Calculated properties

gas-phase reaction Hf(NHtBu)(OMe)3 → Hf(OMe)3 + NHtBu / a collision-limit estimate on ωB97M(2)//PBE0-D3(BJ) (remark: not checked against measurements) / log₁₀ of the upper-bound high-pressure-limit rate coefficient in s⁻¹ at 200 °C -25.0 / log₁₀ of the upper-bound high-pressure-limit rate coefficient in s⁻¹ at 300 °C -17.0 / log₁₀ of the upper-bound high-pressure-limit rate coefficient in s⁻¹ at 400 °C -11.4
In-Ga-Zn oxide (amorphous, 3:1:1 metal atomic ratio), In atom (bonded to 5 O; 3.35 Å from the defect) at an O vacancy (charge 0; the missing O was bonded to 2 In and 1 Ga; nearest metals In at 1.4 Å, Ga at 1.8 Å, In at 2.9 Å, In at 3.3 Å and Zn at 3.5 Å) / HSE06 on r2SCAN geometries (remark: such values missed their lab check, which had only other elements; a learned potential made the glass; includes a lasting rearrangement of the glass) / quadrupole coupling constant C_Q of ¹¹⁵In 143 MHz
ZrN in Fm-3m, isolated 2.98 nm thick (100) slab, 13-layer slab at 300 K, current in the [011] direction / r2SCAN meta-GGA (remark: not checked against measurements) / Sharvin conductance per width G_Sh/W at a Fermi-level offset of -0.2 eV 36.7 G₀/nm / Sharvin conductance per width G_Sh/W at a Fermi-level offset of -0.1 eV 38.2 G₀/nm / Sharvin conductance per width G_Sh/W at a Fermi-level offset of +0.1 eV 39.5 G₀/nm / Sharvin conductance per width G_Sh/W at a Fermi-level offset of +0.2 eV 41.1 G₀/nm
(101) surface of α-cristobalite SiO2 with 4.9 Q³ silanols/nm², band of the O-H stretch of weakly hydrogen-bonded OH bonded to Si (the higher in wavenumber of 2 such; one mode per cell) at the reacting site after the step O-Ru(C5H5)* + H2O + H2O → O-Ru(OH)* + CpH + H2O (earlier: RuCp2 binds at O-H and loses Cp as CpH), 1.6 nm² surface cell / r2SCAN+rVV10 (remark: the product may have lower forms) / average interatomic distance in the bonds that stretch 0.965 Å / Cartesian force constant of the bonded pair projected onto the bond axis 48.6 eV/Å² / d_HB(H···O) 2.54 Å
t-phase HfO2 (P42/nmc) with 18.8% Eu (cation-site basis) and 4.69% compensating O vacancies (O-site basis), zero stress, one Hf26Eu6O61 special quasirandom structure (SQS) / r2SCAN+rVV10 (remark: the tetragonal cell is distorted, and is tetragonal only on average; nearer to cubic than to tetragonal) / mean Eu charge state from Bader partitioning, positive for electron loss 2.23 e / mean Hf charge state from Bader partitioning, positive for electron loss 2.72 e / mean O charge state from Bader partitioning, positive for electron loss -1.38 e
amorphous gallium-zinc oxide (1:1 Ga:Zn), Zn atom (with a share of the trapped electrons; neighbours O at 1.93, 2.08 and 2.11 Å; nearest metal Ga at 2.39 Å; 1.62 Å from the defect) at an O vacancy with one H 2.4 Å away (charge -1; as H on metal; the missing O was bonded to 1 Ga and 2 Zn; the metals nearest to the vacant site are Ga at 1.4 Å, Zn at 1.6 Å, Zn at 1.7 Å, Ga at 3.3 Å and Ga at 3.4 Å) / r2SCAN meta-GGA (remark: such values missed their lab check; a learned potential made the glass; metals trap two of the electrons) / ⁶⁷Zn quadrupole coupling C_Q (eQV_zz/h) -27.4 MHz / asymmetry parameter η of the electric field gradient tensor 0.32
WSi2 in I4/mmm, fluorine in an interstitial position, most stable configuration, F chemical potential from HF (reactant) and H2 (product) / r2SCAN+rVV10 on rescaled r2SCAN geometries (remark: not checked against measurements) / solution energy without ZPE correction 5.63 eV / solution energy with zero-point vibrational energy (ZPVE) evaluated at the r2SCAN level 5.59 eV
bare Ru(0001), band of the symmetric C-H stretch of CH3 bonded to N (4 modes per cell) at the reacting site after the step Ti(NMe2)4 → Ti(NMe2)3* + NMe2*, 1.0 nm² cell / r2SCAN+rVV10 (remark: not checked against measurements; the product may have lower forms) / infrared intensity I_⊥ (per cell, field perpendicular to the surface plane) 87 km/mol
heavily doped InSb (F-43m) with 3.12% substitution of Sb by Ge ([Ge] = 4.5×10²⁰ cm⁻³), neutral dopant repeated periodically, cell clamped at the dopant-free r2SCAN+rVV10 lattice, SO coupling ignored / r2SCAN meta-GGA (remark: not checked against measurements) / hole–dopant scattering potential (rms matrix element × cell volume) for states 0.48 Å⁻¹ apart and 0.25 eV from the band edge 39 eV Å³
amorphous In-Ga oxide (In:Ga = 2:1), O atom (bonded to 3 In and 1 Ga at 1.85 to 2.40 Å), defect-free, quenched sample 6 / HSE06 on r2SCAN geometries (remark: such values missed their lab check; a learned potential made the glass) / oxygen-17 quadrupolar coupling C_Q 2.34 MHz
GaAs in F-43m, ordered alloy with Mn substituting for 1 of 8 Ga atoms, electrically neutral F-43m cell of Ga7MnAs8, tensile test along [111], fully relaxed apart from the imposed strain / HSE06 on r2SCAN geometries (remark: on a coarse k-mesh that may miss the band edges) / E_g at the highest stress reached in r2SCAN (highest filled to lowest empty state, 0 if the impurity supplies carriers) 0.00 eV
N-site O at the Σ5 (210)[001] symmetric tilt grain boundary of cubic rock-salt TiN, Γ = 1/0.80 atoms/nm² / RPBE (remark: not checked against measurements) / change in Griffith work of interfacial separation per solute atom (Rice-Wang, negative if embrittling), solute at the energetically preferred site on either fracture surface -0.39 eV